Calculated properties

GGA-PBEsol gives ordered Mg$_{0.5}$Zn$_{0.5}$Te (space group No. 115) a mean atomic volume of 30.5 Å3/atom. Stillinger-Weber (force field) gives Zn$_{3}$Hg$_{2}$Se$_{4}$Te (space group No. 160) a mean atomic volume of 25.9 Å3/atom. GGA-PBEsol gives Rh$_{7}$Ti (space group No. 225) (+2% (001) biaxial strain) a mean atomic volume of 13.9 Å3/atom. DFT-LDA gives ZrY$_{2}$LaO (space group No. 123) a mean atomic volume of 22.0 Å3/atom. GGA-PBEsol gives MgZn4Se2Te3 (space group R3m) a mean atomic volume of 26.5 Å3/atom. r²SCAN+D3(BJ)-ATM gives Al$_{4}$GeHfO$_{10}$ (space group No. 38) (pressurized to 5 GPa) a mean atomic volume of 10.1 Å3/atom. r²SCAN predicts that In6Sb3Te2Se (space group C2/m) has a mean atomic volume of 28.2 Å3/atom. HSE predicts that AlIn$_{3}$ScN$_{5}$ (space group No. 160) (uniaxial strain ε = +2% along [1$\bar{1}$00]) has a mean atomic volume of 14.3 Å3/atom. PET-OMat-S (machine-learned potential) predicts that ordered ScTe$_{0.5}$Se$_{0.5}$ (space group No. 160) has a mean atomic volume of 22.9 Å3/atom. r²SCAN gives CuTeF$_{6}$ (space group No. 225) a mean atomic volume of 16.8 Å3/atom. HSE gives Ga7N3Sb4 (space group R3) a mean atomic volume of 19.5 Å3/atom. GGA-PBEsol predicts that VW$_{2}$Si$_{6}$ (space group No. 69) has a mean atomic volume of 13.1 Å3/atom. r²SCAN predicts that Al$_{4}$Ni$_{2}$ScLa (space group No. 38) has a mean atomic volume of 17.8 Å3/atom. PET-OMat-S (machine-learned potential) gives GaNiFeMn (space group No. 44) a mean atomic volume of 11.9 Å3/atom. GFN1-xTB (tight binding) gives AlGa$_{4}$P$_{3}$As$_{2}$ (space group No. 160) (+1.5% (10$\bar{1}$0) biaxial strain) a mean atomic volume of 23.1 Å3/atom. GGA-PBEsol predicts that CaO$_{2}$ (space group No. 15) has a mean atomic volume of 12.4 Å3/atom.